Simulation summary

Sc₃NiAl₃Si₂ in P6̄2m was studied in HSE06, where its D(E) averaged from about 0.2 eV below to about 0.2 eV above EF equals 0.331 states/eV per atom.